{"compound": "triclinic Cs4IrO2S2", "space_group": "P-1", "method": "HSE06", "remark": "doubtful: it includes the strain energy of another functional's geometry", "ΔE_mix vs. C2/m Cs4IrO4 and C2/m Cs4IrS4 [meV atom⁻¹]": -10.49}